DFT results

An O atom (bonded to 3 In and 1 Zn at 1.98 to 2.32 Å) in amorphous ternary oxide containing indium and zinc in a mole ratio of 5 to 1 (sample 5, generated by quenching, no defect introduced) was studied in r2SCAN with semicore states (remark: such values missed their lab check; a learned potential made the glass), where its ¹⁷O quadrupole coupling constant (C_Q) equals 1.85 MHz.